Computed values

Calculations on CdInLaTeSe2 (space group Pm, No. 6) with DFT-HSE06 yield a calculated smallest direct gap of 1.895 eV.

Calculations on Al2Cd2Te4Se (space group P-3m1, No. 164) with vdW-DF-cx (remark: doubtful: the gap is so narrow that the bands may be inverted) yield a hole mass (harmonic mean over directions) of 0.448 m_e.

Calculations on BiRbCs2F6 (space group Fm-3m, No. 225) with DFT-HSE06 yield a calculated smallest direct gap of 6.252 eV.

With DFT-HSE06, we obtain for Sn4Au2Ni (space group R-3m, No. 166) (remark: doubtful: it includes the strain energy of another functional's geometry) an energy of formation of -0.11 eV per atom.

With MACE-MPA-0 (machine-learned potential), we obtain for Co4Ru2NbTa (space group Pmm2, No. 25) (remark: without LO-TO splitting) a top optical phonon of 222 cm⁻¹.

With DFT (LDA), we obtain for G-phase Al12Mn ((001) plane strained biaxially by -1.5%) a calculated band gap of 0.00 eV.

Calculations on Sn4NiPd (space group P4/mmm, No. 123) with SevenNet-l3i5 (machine-learned potential) yield a volume of 22.1 Å³ per atom.

With DFT-PBEsol, we obtain for Ir3V3Ge2Si (space group P-62m, No. 189) a volume of 14.2 Å³ per atom.

Calculations on Sc3HfCo4 (space group Pmmm) (-1.5% biaxial strain in the (001) plane) with DFT-r2SCAN yield a net moment of 0.20 μB per atom.

With DFT-HSE06, we obtain for GaPt8Ge2 (space group Immm, No. 71) a density of states within about 0.4 eV of the Fermi level of 0.310 states/eV per atom.

Calculations on Zn2PbSSe2 (space group P3m1, No. 156) with DFT-PBEsol yield a volume of 20.4 Å³ per atom.

Calculations on Ni3ZrGe2Si2 (space group Pm, No. 6) with DFT-r2SCAN yield a density of states within about 0.2 eV of the Fermi level of 0.368 states/eV per atom.

Calculations on NiPtFe6 (space group Fm-3m, No. 225) ((110) plane strained biaxially by +2.25%) with BEEF-vdW yield a net moment of 2.08 μB per atom.

With PET-OMat-S (machine-learned potential), we obtain for Fe14MnSi (space group Cmmm, No. 65) (remark: without LO-TO splitting) a top optical phonon of 347 cm⁻¹.

Calculations on Ru2NiAl3 (space group P4/mmm) with DFT-PBEsol yield a density of states within about 0.2 eV of the Fermi level of 0.567 states/eV per atom.

With PET-OMat-S+D3(BJ) (machine-learned potential), we obtain for MgAl2S4 (space group R-3m) a bulk modulus of 46 GPa.

With DFT-r2SCAN, we obtain for CrTa2Ge3C6 (space group P3m1, No. 156) a volume of 12.7 Å³ per atom.

Calculations on Bi2ZnCdLa2O2 (space group P-4m2, No. 115) with DFT-HSE06 yield a calculated smallest direct gap of 0.985 eV and a hole mass (harmonic mean over directions) of 0.229 m_e.

Calculations on SnBa2Te3 (space group C2/c, No. 15) (pressurized to 1.5 GPa) with DFT-r2SCAN yield a volume of 39.3 Å³ per atom.

With DFT-r2SCAN, we obtain for CuNaH2S2 (space group Pm, No. 6) (remark: doubtful) a mean electron mass of 0.36 electron masses.

With LDA (VWN), we obtain for Hf4SiC3 (space group P6_3/mmc, No. 194) (remark: doubtful) a density of states within about 0.4 eV of the Fermi level of 0.199 states/eV per atom.

With DFT-PBEsol, we obtain for Be3MgGe4P8 (space group C2, No. 5) (-2.25% equibiaxial strain in (001), other strain components zero) a hole mass (harmonic mean over directions) of 0.311 m_e and a mean in-plane stress, positive in tension of -5.042 GPa.

Calculations on Al12Cr (space group Im-3, No. 204) with DFT-HSE06 yield a volume of 16.0 Å³ per atom.

Calculations on Cr6CoRh (space group P-4m2) with MACE-MPA-0 (machine-learned potential) yield an energy of formation of 0.07 eV per atom.